At the DFT-PBEsol level, orthorhombic Cd4Co [Ibam] (remark: doubtful) shows an average DOS within approximately ±0.2 eV of the Fermi level of 0.541 states/eV per atom and a largest local spin magnetic moment μ_spin of 1.200 μB.

According to PET-OMAD-S (machine-learned potential), La2IrO5 [I4/m] has a volume of 14.8 Å³ per atom.

At the LAK level, tetragonal Fe4CoNi3 [P4mm] (+2% biaxial strain in the (100) plane) shows a theoretical bandgap of 0.00 eV.

At the DFT-r2SCAN level, orthorhombic Sc2SSe2 [Immm] shows a hole effective mass (harmonic mean over directions) of 0.332 m_0.